With GGA-PBEsol, we obtain for Cl segregant at the Σ3 (111)[1$\bar{1}$0] STGB in bcc W (one solute atom per 0.70 nm²) (remark: the same calculation in r2SCAN missed its lab check) a solute segregation energy to the lowest-energy site from a substitutional site in bulk W (negative if bound) of -2.16 eV.